Simulation summary

Al4As3Sb [Pmm2, #25], pressurized to 1.5 GPa
functional: DSH
theoretical smallest valence-to-conduction band gap at the same k-point: 1.550 eV